Calculated properties

formula, symmetry, system, functional, result
TiAl3-type Pt3V, -, "substitutional chromium impurity at the vanadium site, substituted fraction x = 1/9", DFT (r2SCAN), N(E) within ~0.4 eV of EF 0.847 states/eV per atom; spin polarisation near the Fermi level 36.51 %; total spin magnetic moment of the cell 10.43 μB; max. atomic spin moment ms 3.086 μB
Ti5ZnAl2, C2/m, "Sn substituting for Al, 1 in 8", hybrid DFT (HSE06), N(E) within ~0.4 eV of EF 0.707 states/eV per atom
Au7InSb2Sn2, #69, -, r²SCAN+SOC, N(E) within ~0.4 eV of EF 0.415 states/eV per atom
cubic perovskite BaFeO3, -, -, hybrid DFT (HSE06), N(E) within ~0.4 eV of EF 0.083 states/eV per atom; max. atomic spin moment ms 3.668 μB